DFT results

* Sc6BBi2 (Fm-3m): r2SCAN meta-GGA nearest-neighbour Sc–B distance 2.33 Å, nearest-neighbour Sc–Bi distance 3.27 Å
* PtPd2Ni6 (P42/mnm): r2SCAN meta-GGA ΔHf 0.00 eV atom⁻¹